crystal & space group & theory & result \\
\hline
monoclinic KCmSiSe$_4$ & #4 & r2SCAN+rVV10 & electrons per atom (filled shells, K 3p) 6.0; band centre from the valence band top (filled shells, K 3p) -13.27 eV; electrons per atom (filled shells, Cm 6d) 1.8; electrons per atom (filled shells, Cm 5f) 7.1; band centre from the valence band top (filled shells, Cm 5f) -2.63 eV; electrons per atom (filled shells, Si 3p) 2.3 \\
Mg8Zn & I4/mmm & r2SCAN & permittivity at 633 nm (ε1) -33; permittivity at 633 nm (ε2) 9.4 \\